First-principles data

We ran DFT (r2SCAN) on ScIn2YN4 (P3m1) (+1.5% biaxial strain in the (11-20) plane) and found that its lattice constant a is 3.680 Å, its unit-cell parameter c is 11.12 Å, its crystal density is 5.423 g/cm³, its average nearest-neighbor distance ⟨d_NN⟩ is 2.160 Å, its min. In–1NN distance is 2.190 Å and its largest In–ligand distance in the first coordination shell is 2.212 Å. When InAlAsSb (R3m) is calculated with DFT-PBEsol (remark: doubtful), the density of states within about 0.2 eV of the Fermi energy is 0.040 states/eV per atom.